Simulation summary

PBEsol+D3(BJ)+SOC predicts that wurtzite MgSe (space group #186) (-3% biaxial strain in the (10-10) plane) has a volume per atom of 25 Å³/atom.